formula  system  theory  shortest bond length from Ta to Cl [Å]  longest bond length from Ta to Cl [Å]  bond length from Ta to water [Å]
[TaCl$_{5}$(H$_{2}$O)](aq)  octahedrally coordinated, singlet spin state  B3LYP-D4/C-PCM with no outer waters  2.307  2.367  2.192